{"compound": "Hf₂NiCu₃AlGa", "space_group": "P3m1", "system": "+2.25% equibiaxial strain in (0001)", "method": "DFT-PBEsol", "density of states within about 0.4 eV of the Fermi energy [states/eV per atom]": 0.428, "E_strained − E_unstrained [meV per atom]": 13.58, "direction-averaged in-plane stress σ_ip (positive for tension) [GPa]": 6.509}
{"compound": "IrNi₃Pt₆Al₂", "space_group": "P3m1", "method": "DFT-HSE06", "density of states within about 0.4 eV of the Fermi energy [states/eV per atom]": 0.629}
{"compound": "TaPt₃S₃Se₅", "space_group": "P3m1", "method": "rVV10", "density of states within about 0.4 eV of the Fermi energy [states/eV per atom]": 0.346, "Hill-averaged shear modulus G_H [GPa]": 27.37, "E_VRH [GPa]": 68.82, "elastic stiffness c11 [GPa]": 145.8, "elastic stiffness c12 [GPa]": 45.75, "elastic stiffness c13 [GPa]": 27.30}
{"compound": "ordered Sn₀.₅Si₀.₅C₇", "space_group": "R3m", "method": "DFT-r2SCAN", "density of states within about 0.4 eV of the Fermi energy [states/eV per atom]": 0.081}
{"compound": "In₂GaSb₃", "space_group": "C2/m", "system": "C2/m configuration", "method": "BEEF-vdW", "density of states within about 0.4 eV of the Fermi energy [states/eV per atom]": 0.584}
{"compound": "Co4SnGe", "space_group": "Pmc21", "method": "WC", "density of states within about 0.4 eV of the Fermi energy [states/eV per atom]": 1.173, "spin polarisation near the Fermi level [%]": -33.39, "largest local spin magnetic moment μ_spin [μB]": 0.798}
{"compound": "RuNi₆Cu₅", "space_group": "Immm", "method": "DFT-r2SCAN", "density of states within about 0.4 eV of the Fermi energy [states/eV per atom]": 0.868, "spin polarisation near the Fermi level [%]": -39.64, "largest local spin magnetic moment μ_spin [μB]": 1.428}
{"compound": "TaNb₃Co₄P₄", "space_group": "Pm", "system": "+6.75% [100]/[001] shear strain", "method": "DFT-r2SCAN", "remark": "doubtful: the average over energy may be far from the value at the Fermi level itself, and can even change the other way", "density of states within about 0.4 eV of the Fermi energy [states/eV per atom]": 0.665}
{"compound": "MnNi2As", "space_group": "P4/mmm", "method": "DFT-r2SCAN", "density of states within about 0.4 eV of the Fermi energy [states/eV per atom]": 0.581, "spin polarisation near the Fermi level [%]": -20.73, "largest local spin magnetic moment μ_spin [μB]": 3.714}
{"compound": "Hf₂CoIn", "space_group": "P4/mmm", "system": "magnetic moments reversed on every other (110) plane", "method": "DFT-PBEsol", "density of states within about 0.4 eV of the Fermi energy [states/eV per atom]": 0.975, "largest local spin magnetic moment μ_spin [μB]": 0.592, "energy difference ΔE relative to the calculation started from ferromagnetic (FM) order [meV per Co atom]": 1.29}
{"compound": "Co₂AgCu", "space_group": "Pmma", "method": "HSEsol", "remark": "doubtful: the cells may be in different spin or electronic states, so their differences needn't come from the stated change", "density of states within about 0.4 eV of the Fermi energy [states/eV per atom]": 0.397, "spin polarisation near the Fermi level [%]": -42.06, "largest local spin magnetic moment μ_spin [μB]": 2.045}
{"compound": "Ta₂WO₈", "space_group": "Cm", "method": "rMGGAC", "density of states within about 0.4 eV of the Fermi energy [states/eV per atom]": 0.065}